Calculated properties

At the r2SCAN+rVV10 level, H2O on TiN(111) covered by a full layer of O at the positions the next N atoms would take (adsorbed as the whole molecule, 1.08 per square nanometre) (remark: an idealized termination) shows a d_min(O_ads-Ti_surf) of 2.30 Å and a maximum adsorption-induced O–H bond length change of 0.005 Å.